MoF$_{6}$ on the hydroxylated (001) facet of anatase-phase TiO$_{2}$ carrying 4.7 terminal OH groups per nm², coverage 0.78 per nm², reacted: split into MoOF5 (with O from the surface, on Ti) and F (on Ti), 1 Mo-F bond opened / ωB97M-V//r2SCAN+rVV10 (remark: not checked against measurements; the real surface's reconstruction is left out; other products may be lower) / energy change on reactive adsorption of the gas-phase molecule (negative if exothermic): -2.58 eV
MoO(NH$_{3}$)(OH) bound to the (001) face of β-Mo$_{2}$N terminated by both molybdenum and nitrogen / r2SCAN+rVV10//rev-vdW-DF2 (remark: the same calculation in rev-vdW-DF2 missed its lab check) / ΔE$_{form}$ (ref. Mo(s), NH$_{3}$(g), H$_{2}$O(g), H$_{2}$(g)): -3.29 eV
Ne/1H-MoSe$_{2}$ (one Ne atom, pristine free-standing monolayer), at the penetration transition state / r2SCAN+rVV10 / calculated Γ–Γ electronic gap with 81 membrane atoms per supercell: 0.98 eV
amorphous Al2O3 with 7.2 OH per nm², reaction C3H4F3S* + H* → CF3C2H4SH at a full inhibitor layer of CF3C2H4SH (bound by CF3C2H4SH + OH* → C3H4SF3* + H2O; 2.7 per nm²), 1.11 nm² cell / HSE06-D3(BJ)//r2SCAN+rVV10 (remark: r2SCAN+rVV10 missed its lab check on layers' densities and losses; one patch of a glass that a learned potential made; the slab has a lower form) / ΔE‡: 0.29 eV / ΔE$_{rxn}$ (adsorbed products): 0.24 eV / energy of reaction to the separated products: 1.15 eV / desorption energy of the gaseous by-product: 0.90 eV
gas-phase reaction NbHCl4 → NbCl4 + H / PBE0-D3(BJ) (remark: not checked against measurements) / ΔH$_{diss}$(298 K) of the bond: 181.5 kJ/mol / entropy change of the reaction at 298 K and 1 bar: 117 J/(mol K)
Ca single atom on pristine 1H-phase MoS$_{2}$ monolayer, free-standing / HSE06+rVV10 on r2SCAN+rVV10 geometries (remark: not checked against measurements; assumes that the spin changes freely) / through-sheet diffusion barrier from where the atom lands: 6.12 eV
InGaZnO$_{4}$ in the amorphous state, O atom (bonded to 1 In and 2 Ga; 3.97 Å from the defect) at interstitial H (charge -1; as H on metal; nearest metals Zn at 1.7 Å, In at 1.9 Å, Zn at 2.6 Å, Zn at 3.4 Å and Ga at 3.4 Å) / DFT (r2SCAN) (remark: not checked against measurements; a learned potential made the glass; usually not the lowest form at this charge; without the cell's charged background, about 0.2 eV higher per unit of positive charge; with the core hole its sign may differ) / O 1s binding energy shift in the initial-state approximation, relative to the O mean in the pristine film: -0.25 eV / O 1s BE shift (initial state only, same atom, defective minus pristine): -0.11 eV
amorphous In-Ga-Zn oxide (In:Ga:Zn = 3:1:2), Zn atom (bonded to 5 O; 2.47 Å from the defect) at an O vacancy holding two H (charge 0; as two H on metals; the missing O was bonded to 2 In and 1 Ga; nearest metals In at 1.8 Å, Ga at 2.1 Å, In at 2.4 Å, Ga at 3.1 Å and Zn at 3.4 Å) / DFT (r2SCAN) (remark: not checked against measurements; a learned potential made the glass; includes a lasting rearrangement of the glass; with the core hole its sign may differ) / Zn 1s binding energy shift in the initial-state approximation, relative to the Zn mean in the pristine film: 0.17 eV / Zn 1s BE shift (initial state only, same atom, defective minus pristine): 0.14 eV
fluorinated monoclinic ZrO2(-111), with 18.0 F per nm², etch step HBr(g) → Br (on 1 Zr) + H (on 1 O) (HBr splitting its H-Br bond, starting over Zr and O), 1.33 nm² surface cell / r2SCAN+rVV10 (remark: the surface is metastable, as it has a lower form) / zero-point energy correction to the barrier relative to the adsorbed reactant: 0.06 eV / zero-point vibrational energy (ZPVE) contribution to the transition state energy relative to isolated reactants: 0.10 eV / zero-point energy correction to the adsorption energy prior to reaction: 0.04 eV
ordered Hf$_{0.5}$Zr$_{0.5}$O$_{2}$ (space group Pc), substitutional Pt on the Hf site (Pt$_{\mathrm{Hf}}$), net magnetization 1 μB (q = +1), 0 μB (q = 0) / hybrid DFT (HSE06) / configuration-coordinate difference ΔQ between the q = +1 and q = 0 equilibrium geometries: 2.47 amu^½ Å / maximum ionic displacement between the +1 and 0 charge states: 0.18 Å
Ga$_{2}$O$_{3}$ in the amorphous state, Ga atom (bonded to 4 O at 1.86 to 1.91 Å), defect-free quenched configuration #4 / LAK on r2SCAN geometries (remark: such values missed their lab check; a learned potential made the glass; the sign means little, as η is near 1) / gallium-71 quadrupolar coupling C_Q: 18.4 MHz
a-Ga-Zn-O (Ga:Zn = 1:2) containing an H_i defect, 156-atom supercell, sample 2 / hybrid DFT (HSE06) (remark: a learned potential made the glass; the activation energy is too high, to judge by measurements) / macroscopic migration barrier, highest saddle on the easiest long-range path minus deepest-site energy, q = +1: 1.60 eV
adsorbate-free CoSi$_{2}$(111) cut to expose an intact Si-Co-Si sandwich layer, F atom (in C4F5; bonded to C; one of 5 alike) of reacted hexafluorobutadiene (split into C4F5 (on Co and Si) and F (on Si)), surface coverage 0.91 nm⁻² / r2SCAN+rVV10 (remark: other products may be lower) / d_F-C: 1.37 Å / perpendicular height above the outermost heavy atom of the adsorbate-free substrate: 2.1 Å
diamond cubic silicon (space group Fd$\bar{3}$m), C substitutional neighboring a Pt substitutional (C$_{\mathrm{Si}}$–Pt$_{\mathrm{Si}}$), charge -1, Cs but nearly C3v symmetry, local vibrational mode: the 2nd highest of 2 / DFT (r2SCAN) / harmonic vibrational frequency: 666 cm⁻¹ / harmonic wavenumber for a supercell of 64 lattice sites with single-k-point sampling: 669 cm⁻¹ / harmonic vibrational wavenumber after ¹²C → ¹³C isotopic substitution of the defect's C: 645 cm⁻¹
m-HfO$_{2}$ ($\bar{1}$11) slab in vacuum (P21/c, 5 cation layers), each surface carrying 4 added H$_{2}$O per 44 Å² / r2SCAN+rVV10 (remark: not checked against measurements; some molecules are loosely bound and turn easily; sensitive to the arrangement of H) / out-of-plane distance between metal-ion layers 1 and 2, numbered from the termination with the higher vacuum level: 3.128 Å / out-of-plane distance between metal-ion layers 2 and 3, numbered from the termination with the higher vacuum level: 3.138 Å / out-of-plane distance between metal-ion layers 3 and 4, numbered from the termination with the higher vacuum level: 3.140 Å / out-of-plane distance between metal-ion layers 4 and 5, numbered from the termination with the higher vacuum level: 3.133 Å
gas-phase reaction GaMe2(OEt) → GaHMe2 + MeCHO / ωB97M(2)//PBE0-D3(BJ) (remark: not checked against measurements; the saddle lies below the separated products) / one-step enthalpic barrier at 298 K: 131.7 kJ/mol
aqueous Si-C hydrolysis of low-k OSG (cluster model Si(OSiH$_{3}$)$_{3}$-CH$_{3}$), 3 additional explicit water molecules, pure water, associative pathway, not the lowest one found / LC-ωPBE-D3(BJ)/SMD//B3LYP-D4 (remark: this method missed its lab check) / Gibbs energy of activation at 25 °C taken as the largest increase from the reactants or any preceding minimum: 208.2 kJ/mol
amorphous Si2N2O, reaction Si-O + NH3 → Si-NH2 + H-O of one molecule with one Si-O bond, at one 1.67 Å bond picked for a low product, with the attacked Si bonded to 2 O and 2 N, and the leaving O to 2 Si at an angle of 89° to the bond, in the product / r2SCAN+rVV10 (remark: a learned potential made the glass; other bonds change too) / net charge on the attacked Si by Bader partitioning: 3.15 e / Bader charge on the leaving O atom: -1.47 e / Bader charge on the N atom of the molecule: -1.71 e / net atomic charge of the transferred H from Bader analysis: 0.64 e
non-crystalline In-Zn oxide of metal composition In:Zn = 1:3, H atom (neighbours Zn at 1.69 Å (which has 3 O), Zn at 1.79 Å (3 O); nearest O at 2.84 and 2.84 Å) at an O vacancy holding one H (charge +1; as H on metal; the missing O was bonded to 1 In and 3 Zn; nearest metals Zn at 1.9 Å, Zn at 2.0 Å, In at 2.3 Å, Zn at 2.4 Å and Zn at 3.1 Å) / DFT (r2SCAN) (remark: such values missed their lab check, which had only other elements; a learned potential made the glass; the sign means little, as η is near 1) / quadrupolar coupling C_Q(²H): 0.036 MHz / asymmetry parameter η of the electric field gradient tensor: 0.94
bixbyite indium oxide, vacancy on the In sublattice (V$_{\mathrm{In}}$), charge +1, spin 1, on the In site with 6 O at a mean 2.19 Å, about C1 symmetry, nucleus: O with 1 O at 1.31 Å and 1 In at 2.47 Å, 3.66 Å from the atom with the most spin, mean of 2 alike / hybrid DFT (HSE06) (remark: a lower, rearranged state exists; the state is in doubt) / smallest-magnitude principal value of the ¹⁷O hyperfine tensor: 16.5 MHz / ¹⁷O A-tensor eigenvalue of intermediate magnitude: 19.3 MHz / ¹⁷O A-tensor eigenvalue of largest magnitude: -108 MHz / core contribution to the ¹⁷O Fermi contact term: 35.0 MHz
pristine molybdenum (110) substrate, Br atom (bonded to 3 Mo of the surface) of reacted HBr (split into Br (on Mo) and H (on Mo)), surface coverage 0.89 nm⁻² / r2SCAN+rVV10 (remark: other products may be lower) / shortest Br–Mo bond length to the surface: 2.66 Å / Br-Mo bond length to surface (max): 2.70 Å / perpendicular height above the outermost heavy atom of the adsorbate-free substrate: 2.1 Å
the gas-phase ion-pair formation e⁻ + GaMe3(OMe2) → GaMe2(OMe2)⁺ + CH3⁻ + e⁻ / ωB97M-V//ωB97X-D3(BJ) (remark: not checked against measurements) / thermochemical threshold at 0 K: 8.13 eV
decomposition of SiHI* into SiH* and I* over the Mo/Si-terminated (110) facet of MoSi$_{2}$ in its tetragonal phase / RPBE//rev-vdW-DF2 (remark: the saddle is mainly another motion than the bond's breaking) / activation energy from the adsorbed reactant: 0.12 eV
rutile tin dioxide, Mo interstitial (Mo$_{\mathrm{i}}$), using elemental reference phases for the atomic chemical potentials / r2SCAN with HSE06 band edges (remark: a lower state may be missing; an unsure finite-size correction; not checked against measurements) / energy of defect formation with the Fermi level at the gap centre: 0.17 eV / energetically most favorable charge state, Fermi level halfway between VBM and CBM: 3 e
gaseous InH(NH3)⁺, doublet, cation of: amminehydridoindium / ωB97X-D3(BJ) / centre-to-ligand In–H distance: 1.746 Å / d(In–N): 2.345 Å / H–In–N angle: 104 deg
wurtzite GaN doped with 33.3% Sc on the cation sites, ε = -3% (biaxial), (0001) film, Ga$_{32}$Sc$_{16}$N$_{48}$ SQS supercell, collective wurtzite-to-wurtzite inversion via the layered-hexagonal geometry / r2SCAN+rVV10 / transition-state volume per cation: 23.91 Å³ / (c/a)_TS: 1.685 / calculated electronic band gap (at the transition state): 2.4 eV
CH$_{3}$OH* on Si-terminated C54-TiSi$_{2}$(111) / optB88-vdW//rev-vdW-DF2 (remark: the same calculation in rev-vdW-DF2 missed its lab check on binding energies) / adsorption free energy in the harmonic approximation at 200 °C and 10 Pa: 0.70 eV / adsorption free energy in the harmonic approximation at 300 °C and 10 Pa: 0.94 eV / adsorption free energy in the harmonic approximation at 400 °C and 10 Pa: 1.18 eV
scission of the Ga-N bond in [Ga(OH)$_{3}$-NH$_{2}$]⁻ (a model cluster for GaN in alkaline media) by HF$_{2}$⁻ in aqueous solution, 3 additional explicit water molecules, 1 M etchant, pathway in which the metal first binds the incoming group / ωB97M-V/C-PCM//B3LYP-D4 (remark: this method missed its lab check; continuum solvation is poor at so high a charge; includes the metal's uptake of water; the metal may hold too few waters) / free energy of the pre-reaction complex with respect to the isolated reactants at 25 °C: -22.0 kJ/mol / ΔG$_{TS1}$ relative to the sum of the isolated reactants (Ga–F bond making, T = 25 °C): -11.7 kJ/mol / Gibbs energy with respect to the infinitely separated reactants of the intermediate with the bond intact and a new group other than water coordinated to the metal at 25 °C: -39.7 kJ/mol / ΔG(isolated reactants → transition state 2) for cleavage of the Ga–N bond at 25 °C: -28.7 kJ/mol / ΔG$_{PC}$ relative to isolated reactants (T = 25 °C): -37.2 kJ/mol
reactant-side complex (gas-phase ligand exchange, MoOF$_{4}$ + SiH(CH$_{3}$)$_{3}$ → MoH(O)F$_{3}$ + SiF(CH$_{3}$)$_{3}$), in the singlet electronic state / ωB97M-V//ωB97X-D3(BJ) (remark: not checked against measurements) / enthalpy minus the summed enthalpies of the isolated reactants, all at 298 K: -31.3 kJ/mol
SiCl$_{3}$OC(CH$_{3}$)(CHC(CH$_{3}$)(O))(a) → acac(a) + SiCl$_{3}$(a) on NiSi (111) with Ni/Si termination, acac: acetylacetonate / harmonic transition-state theory on r2SCAN+rVV10//rev-vdW-DF2 (remark: the same calculation in rev-vdW-DF2 missed its lab check on barriers; a lower, chelated state may have been missed; only an estimate, as no saddle converged) / log10 k$_{f}$(200 °C) in s⁻¹: 0.2 / log10 k$_{f}$(300 °C) in s⁻¹: 2.4 / log10 k$_{f}$(400 °C) in s⁻¹: 4.0
methylated a-SiO$_{2}$ representing SiOCH, with surface densities of 2.8 nm⁻² for Si-CH$_{3}$ and 1.4 nm⁻² for OH, reaction [C2H3O2]* + Ru(dmbd)(CO)3 → [C2H3O2]Ru(dmbd)(CO)2* + CO (Ru(dmbd)(CO)3 = tricarbonyl(2,3-dimethylbutadiene)ruthenium) at a full inhibitor layer of acetic acid (bound by AcOH + OH* → C2H3O2* + H2O; 0.7 per nm²), A = 1.45 nm², P = 10 Pa / transition-state theory on HSE06-D3(BJ)//r2SCAN+rVV10 (remark: not checked against measurements; from a constrained structure, not a true saddle; one patch of a glass that a learned potential made; the slab may have a lower form; with estimated vibrations) / log10 of the first-order rate constant for reaction of the adsorbed species, in s⁻¹, at 250 °C: -6.7
Ta(NH)F* → TaF* + NH* on the N-terminated ε-TaN(10$\bar{1}$1) surface / rev-vdW-DF2 (remark: this method missed its lab check; the saddle has no imaginary mode on a rigid slab) / activation energy from the adsorbed reactant: 0.72 eV